First-principles data

Formula & Case & Functional & Remark & pre-reactive complex energy relative to the separated reactants (free molecule and empty glass) [eV] \\
\hline
organosilicate glass (SiCOH) with one methyl group to three Si (modelled as Si30C10O55H30) & reaction Si-CH3 + NH3 → Si-NH2 + CH4 of one molecule with one Si-CH3 bond, at one 1.83 Å bond picked as typical, with the attacked Si bonded to 3 O and 1 C, and the leaving C to 3 H and 1 Si at angles of 108°, 112° and 113° to the bond & r²SCAN+rVV10 & not checked against measurements; the glass is a bond-switching model & -0.29 \\